Calculated properties

formula; space group; theory; remark; highest phonon wavenumber at q = 0 (without LO–TO splitting) [cm-1]
PdGa; Pnma; HSE06 hybrid DFT; without LO-TO splitting; 212